We ran SevenNet-0 (machine-learned potential) on CrNiPt2 (P4/mmm) and found that its compression modulus is 197 GPa.